Q: What does GGA-PBEsol give for vanadium substituting for Sn in A15 Nb3Sn (substitution level 1/8)?
A: The substitutional energy is 0.60 eV.

Task: estimate the r2SCAN+D3(BJ)+SOC result for Mg2La2ZnCdIn2 [P-4m2, #115].
Answer: average volume per atom 24.7 Å³ per atom

Task: estimate the GGA-PBEsol result for a (110)-oriented surface of FeCo5Al4 [P4/mmm, #123] (8.0 Å slab).
Answer: mean NN distance 2.395 Å, height difference between the highest and lowest nuclei in the film 6.248 Å and min. internuclear distance 2.325 Å

Task: estimate the PBEsol+SOC result for W substituting for Y in beta-Y2Si2O7 [C2/m, #12] (substitution level 1/6).
Answer: net μ_spin per cell 2.958 Bohr magnetons, maximum local spin moment 2.169 Bohr magnetons and highest atom-resolved orbital moment mL in absolute value 0.249 Bohr magnetons

Q: What does DFT-LDA give for HfTi2N3 [P4/nmm]?
A: The average DOS within approximately ±0.4 eV of the Fermi level is 0.389 states/eV per atom.

Q: What does GGA-PBEsol give for a neutral Sb vacancy (8-fold site) in RbMg4Sb3 [R-3m] (32-atom cell, from the pure elements)?
A: The energy of formation is 2.88 eV.

Q: What does HSE12+SOC give for F substituting for C in CV2 [P-3m1] (1 in 9)?
A: The average DOS within approximately ±0.4 eV of the Fermi level is 0.353 states/eV per atom.

Q: What does GGA-PBEsol give for Mg3YLu3Co2 [Pm, #6]?
A: The calculated E_gap is 0.00 eV.